{"compound": "AuIrMg2Sb2", "space_group": "P-4m2, No. 115", "method": "r2SCAN+rVV10", "color coordinate difference a* − b*": 19}